First-principles data

Crystal  Space group  Case  Method  Remark  Calculated maximum bandgap in the neighbourhood of the Fermi energy [eV]  Calculated highest occupied to lowest unoccupied eigenvalue gap [eV]
CuAg3Cl4  P-43m  cobalt on the copper site, 1 in 4  DFT-PBE  doubtful: the moment doesn't fit the electron count, so bands are partly filled on this k-mesh  0.392  0.000
ordered Sn0.25Ge0.75O2  Cmmm  neutral tin on the germanium site (site 1 of 2), 24-atom cell  DFT (LDA)  -  1.819  1.819